We ran HSE06+D3 on (SeOF3)(PF6) in Pnma, #62 and found that its computed E_g is 4.3 eV.